Calculated properties

r2SCAN+rVV10 with HSE06 band edges predicts that the In₂O₃(100) [Ia3̄]/Rb₂CaH₄(001) [I4/mmm] heterojunction has a ΔE_v (film relative to the substrate) of -0.80 eV and a ΔE_c (film relative to the substrate) of -2.62 eV.

r2SCAN+rVV10 with HSE06 band edges gives the SiS₂(010) [Ibam]/CaCO₃(101̄4) [R3̄c] heterojunction a ΔE_v (film relative to the substrate) of 0.32 eV and a ΔE_c (film relative to the substrate) of -2.94 eV.

HSE06 gives the CuInSe₂(101) [I4̄2d]/CdGeAs₂(101) [I4̄2d] heterojunction, coincidence cell 2 (remark: this method missed its lab check) a ΔE_v (film relative to the substrate) of -0.62 eV and a ΔE_c (film relative to the substrate) of -0.34 eV.

r2SCAN+rVV10 with HSE06 band edges gives Cmc21 Si2N2O(110) on Pbcn CaNb2O6(010) a ΔE_v (film relative to the substrate) of 1.74 eV and a ΔE_c (film relative to the substrate) of 3.11 eV.

r2SCAN+rVV10 with HSE06 band edges gives the Ba₂MgWO₆(100) [Fm3̄m]/ZrO₂(001) [P4₂/nmc] heterojunction a ΔE_v (film relative to the substrate) of 0.75 eV and a ΔE_c (film relative to the substrate) of -0.65 eV.

r2SCAN+rVV10 gives the InGaP₂(112) [P4̄m2] [zincblende (110)]/ZnSnAs₂(110) [I4̄2d] heterojunction, coincidence cell 3 (remark: not checked against measurements) a ΔE_v (film relative to the substrate) of -0.47 eV and a ΔE_c (film relative to the substrate) of 0.64 eV.

r2SCAN+rVV10 with HSE06 band edges predicts that the ZnSnO₃(112̄0) [R3c]/Zn₂V₂O₇(111) [C2/m] heterojunction has a ΔE_v (film relative to the substrate) of -0.53 eV and a ΔE_c (film relative to the substrate) of -0.84 eV.

r2SCAN+rVV10 with HSE06 band edges predicts that the CdSiAs₂(110) [I4̄2d]/Cs₂P₃(001) [Fmmm] heterojunction has a ΔE_v (film relative to the substrate) of -0.96 eV and a ΔE_c (film relative to the substrate) of -0.90 eV.

r2SCAN+rVV10 with dielectric-dependent hybrid r2SCAN band edges gives P-4m2 AlInP2(100) [zincblende (110)] on Fd-3m Si(110), fit 3 (remark: not checked against measurements) a ΔE_v (film relative to the substrate) of -0.69 eV and a ΔE_c (film relative to the substrate) of 0.58 eV.

r2SCAN+rVV10 with HSE06 band edges gives the CdSe(110) [F4̄3m]/AlTaO₄(010) [Pbcn] heterojunction a ΔE_v (film relative to the substrate) of 1.68 eV and a ΔE_c (film relative to the substrate) of -1.91 eV.

r2SCAN+rVV10 with dielectric-dependent hybrid r2SCAN band edges gives the ZnSiAs₂(110) [I4̄2d]/CuAlSe₂(110) [I4̄2d] heterojunction (remark: not checked against measurements) a ΔE_v (film relative to the substrate) of 0.61 eV and a ΔE_c (film relative to the substrate) of -0.18 eV.

HSE06 predicts that the ZnSiAs₂(100) [I4̄2d]/ZnGeP₂(100) [I4̄2d] heterojunction, coincidence cell 3 (remark: not checked against measurements) has a ΔE_v (film relative to the substrate) of 0.24 eV and a ΔE_c (film relative to the substrate) of 0.06 eV.

r2SCAN+rVV10 with HSE06 band edges predicts that the MgTi₂O₅(110) [Cmcm]/Bi₁₂GeO₂₀(100) [I23] heterojunction has a ΔE_v (film relative to the substrate) of -0.41 eV.

r2SCAN+rVV10 with HSE06 band edges predicts that the Si(110) [Fd3̄m]/CuGaS₂(110) [I4̄2d] heterojunction (remark: not checked against measurements) has a ΔE_v (film relative to the substrate) of 0.89 eV and a ΔE_c (film relative to the substrate) of -0.18 eV.

r2SCAN+rVV10 with dielectric-dependent hybrid r2SCAN band edges gives I-42d CdGeAs2(110) on I-42d MgGeAs2(110) (remark: not checked against measurements) a ΔE_v (film relative to the substrate) of 0.41 eV and a ΔE_c (film relative to the substrate) of -0.82 eV.

r2SCAN+rVV10 predicts that the CuBr(110) [F4̄3m]/AlP(110) [F4̄3m] heterojunction (remark: not checked against measurements) has a ΔE_v (film relative to the substrate) of 0.75 eV and a ΔE_c (film relative to the substrate) of -0.26 eV.